{"formula": "RbK5O3", "sg": "R-3m, rhombohedral", "xc": "r2SCAN", "formation enthalpy [eV/atom]": -1.1}
{"formula": "KMnO2", "sg": "C2/m, monoclinic", "xc": "r2SCAN", "formation enthalpy [eV/atom]": -1.9}
{"formula": "ThOs2Be2", "sg": "I4/mmm, tetragonal", "xc": "PBEsol", "formation enthalpy [eV/atom]": -0.2}
{"formula": "Pb2ZrTiO6 (PZT 50/50)", "sg": "P4mm, tetragonal", "xc": "r2SCAN+rVV10", "formation enthalpy [eV/atom]": -2.7}
{"formula": "Mg2P3O6F7", "sg": "R32, rhombohedral", "xc": "PBE", "formation enthalpy [eV/atom]": -2.7}
{"formula": "La3SiCl2", "sg": "Immm, orthorhombic", "case": "no spin", "xc": "r2SCAN", "formation enthalpy [eV/atom]": -1.6}
{"formula": "Rb2Zn3S4", "sg": "Ibam, orthorhombic", "xc": "r2SCAN+rVV10", "formation enthalpy [eV/atom]": -1.2}
{"formula": "AgP4Br", "sg": "P21, monoclinic", "xc": "r2SCAN", "formation enthalpy [eV/atom]": -0.1}